Simulation summary

DFT (r2SCAN) run on Ba3Zn3Bi4 [Pnna] finished: cell volume per atom = 34.1 Å³ per atom
DFT (r2SCAN) run on Rh5AuC4 [C2/m] finished: cell volume per atom = 12.3 Å³ per atom